Computed values

DFT (r2SCAN) gives F6TaTl (R-3m) a formation energy per atom of -3.20 eV atom⁻¹.

DFT (r2SCAN) gives Y3Ni25 (P-3m1) a theoretical density of 8.28 g/cm³, an energy relative to competing phases of 47 meV atom⁻¹, an atomization energy per atom of 4.74 eV atom⁻¹ and a density of states at the Fermi level of 0.98 per eV per atom.

r2SCAN+rVV10 predicts that GaRbSe3 (R-3) has an incompressibility of 13 GPa.

DFT-PBEsol predicts that the (100) face of N4O4Si5 (Pmc2_1) has a surface formation energy of 2.17 J/m2.